Computed values

Cs2Zn3S4 (Ibam) | r2SCAN+rVV10 | calculated direct band gap 3.49 eV
SrAlH3 (P21/m, No. 11) | HSE | calculated direct band gap 1.52 eV | density 2.73 g/cm^3 | signed distance to the hull of all other phases (positive above) 75 meV/atom
NaBa2O(BO3) (C2/c, No. 15) | r²SCAN | calculated direct band gap 3.27 eV
Cr(OH)2 (I4122, No. 98) | HSE | calculated direct band gap 3.74 eV
NaMgI3 (C2/c, No. 15) | HSE | calculated direct band gap 4.29 eV
La3AsO6 (P1, No. 1) | HSE | calculated direct band gap 4.74 eV
Rb2HgS2 (C2/m, No. 12) | HSE | calculated direct band gap 3.53 eV
CsSrBr3 (cesium strontium bromide) (Cmcm, No. 63) | HSE | calculated direct band gap 5.77 eV
NiMn2O4 (nickel manganite) (Fdd2, No. 43) | r²SCAN | calculated direct band gap 1.17 eV
Lu2Sc3Pd5Bi5 (I-4m2, No. 119) | HSE | calculated direct band gap 0.25 eV
TlSr2TaO6 (C2/m) | r2SCANh | calculated direct band gap 3.87 eV | density 7.84 g/cm^3 | signed distance to the hull of all other phases (positive above) 10 meV/atom
Cs3AgSe2 (R-3c, No. 167) | HSE | calculated direct band gap 2.72 eV
RbBeSiF7 (P3m1, No. 156) | r2SCAN0 | calculated direct band gap 10.17 eV | density 2.83 g/cm^3
LiMnBi (P4/nmm, No. 129) | HSE | calculated direct band gap 1.22 eV
B2Se2S (Cmcm, No. 63) | HSE06+D3 | calculated direct band gap 2.23 eV | density 3.59 g/cm^3 | signed distance to the hull of all other phases (positive above) 171 meV/atom
BaZn2Sb2 (Pnma, No. 62) | HSE | calculated direct band gap 0.27 eV
Tl2AgBiF6 (P21/c, No. 14) | HSE | calculated direct band gap 4.13 eV
NaInF4 (P21/c) | r²SCAN | calculated direct band gap 5.25 eV
TlLaF6 (Pmn21, No. 31) | HSE | calculated direct band gap 4.98 eV
α-manganese tetrafluoride | HSE | calculated direct band gap 4.36 eV | density 3.28 g/cm^3
KAuTe (Pmma) | rev-vdW-DF2 | calculated direct band gap 1.36 eV
Cs2P4O11 (C2) | r²SCAN | calculated direct band gap 5.59 eV
CaGeI4 (C2/m, No. 12) | HSE | calculated direct band gap 3.16 eV
Sb2Te2S (P-3m1, No. 164) | HSE | calculated direct band gap 0.51 eV